An iodine-for-tellurium substitution in K1 Te2 Tl1 (No. 140) (1 out of 16) was studied in PET-OMat-S (machine-learned potential), where its ΔE$_{sub}$ equals -0.9 eV.

Within MACE-MPA-0 (machine-learned potential), an aluminum-for-germanium substitution (site 1 of 5) in Ge5 Si2 Sn5 (No. 156) (1 out of 15) is found to have a ΔE$_{sub}$ of 0.3 eV.

Within DFT-HSE06, a sulfur-for-oxygen substitution (site 3 of 3) in Ba1 I2 O6 (No. 15) (1 out of 24) is found to have a ΔE$_{sub}$ of 2.5 eV.

A phosphorus-for-selenium substitution (next to 6 Pb) in Pb3 S2 Se2 Sn1 (No. 25) (1 out of 8) was studied in DFT (LDA), where its ΔE$_{sub}$ equals 1.4 eV.

Within SevenNet-0 (machine-learned potential), Zr substituting for Ti (3-fold site) in Hf2Ti3N4 (P-3m1) (1 in 12) is found to have a ΔE$_{sub}$ of 0.5 eV.

An antimony-for-sulfur substitution (site 3 of 6) in ordered Hg$_{0.5}$Zn$_{0.5}$S$_{0.75}$Te$_{0.25}$ (No. 6) (1 out of 12) was studied in r²SCAN+SOC (remark: doubtful: it includes the strain energy of another functional's geometry), where its ΔE$_{sub}$ equals 1.5 eV.

Within DFT-HSE06, an aluminum-for-germanium substitution (site 2 of 3) in Ge6 Ni6 Zr1 (No. 162) (1 out of 18) (remark: doubtful: it includes the strain energy of another functional's geometry) is found to have a ΔE$_{sub}$ of -0.7 eV.

A germanium-for-indium substitution (site 2 of 6) in ordered In$_{0.75}$Ga$_{0.25}$As$_{0.875}$Sb$_{0.125}$ (No. 8) (1 out of 18) was studied in SG4 (remark: doubtful: it includes the strain energy of another functional's geometry), where its ΔE$_{sub}$ equals 0.8 eV.

Within PET-OMat-S (machine-learned potential), an yttrium-for-zirconium substitution in Ga1 Pt1 Zr1 (No. 190) (1 out of 12) is found to have a ΔE$_{sub}$ of -0.2 eV.

Within PET-OMat-S (machine-learned potential), an aluminum-for-rhodium substitution in Mn3 N1 Rh1 (No. 115) (1 out of 8) (remark: doubtful) is found to have a ΔE$_{sub}$ of -0.2 eV.

Ag substituting for Au in AuCoS2 (P2/c) (1 in 8) was studied in PET-MAD-S 1.6+D3(BJ) (machine-learned potential), where its ΔE$_{sub}$ equals -0.1 eV.

Within DFT-PBEsol, Bi substituting for In in D019 Ti3In (P63/mmc) (1 in 6) is found to have a ΔE$_{sub}$ of 0.0 eV.

Within rMS-RPBEl, an yttrium-for-indium substitution (11-fold site) in In3 Pt2 (No. 164) (1 out of 18) (remark: doubtful) is found to have a ΔE$_{sub}$ of -1.4 eV.

Within DFT-r2SCAN, a selenium-for-nitrogen substitution (site 6 of 6) in Hf1 N6 Nb1 Zr4 (No. 156) (1 out of 18) is found to have a ΔE$_{sub}$ of 3.3 eV.

A sulfur-for-oxygen substitution in Ga1 O1 Sc3 (No. 221) (1 out of 7) was studied in DFT-r2SCAN, where its ΔE$_{sub}$ equals 4.0 eV.

Within PET-OMat-S (machine-learned potential), Zn substituting for Ga (site 6 of 7) in Ga7P6As (R3m) (1 in 21) is found to have a ΔE$_{sub}$ of 0.5 eV.

A silicon-for-gallium substitution in Ga1 I2 (No. 12) (1 out of 8) was studied in SevenNet-0 (machine-learned potential) (remark: doubtful: it includes the strain energy of another functional's geometry), where its ΔE$_{sub}$ equals 1.0 eV.

Within DFT-r2SCAN, an indium-for-silicon substitution in Ge3 Rh6 Si1 Sr1 (No. 187) (1 out of 6) is found to have a ΔE$_{sub}$ of 2.7 eV.

Within DFT-PBEsol, a lead-for-copper substitution in Cu1 K1 S1 (No. 62) (1 out of 8) (remark: doubtful) is found to have a ΔE$_{sub}$ of 1.1 eV.

Within r²SCAN+SOC, Re substituting for Ti in Ti2Ag (I4/mmm) (1 in 18) (remark: doubtful: it includes the strain energy of another functional's geometry) is found to have a ΔE$_{sub}$ of 0.8 eV.

Within SCAN+rVV10, a silicon-for-aluminum substitution in Al1 Li1 O4 Zn2 (No. 121) (1 out of 5) (remark: doubtful: it includes the strain energy of another functional's geometry) is found to have a ΔE$_{sub}$ of 1.8 eV.

Se substituting for S (site 1 of 4) in ZrTaMo2S8 (P-6m2) (1 in 32) was studied in HSE06+D3(BJ) (remark: doubtful: it includes the strain energy of another functional's geometry), where its ΔE$_{sub}$ equals 0.6 eV.

Within MACE-MPA-0 (machine-learned potential), a boron-for-zinc substitution in Be1 S2 Zn1 (No. 122) (1 out of 8) is found to have a ΔE$_{sub}$ of 2.4 eV.

A phosphorus-for-nitrogen substitution in C4 N1 Ti5 (No. 166) (1 out of 4) was studied in DFT-PBEsol, where its ΔE$_{sub}$ equals 3.4 eV.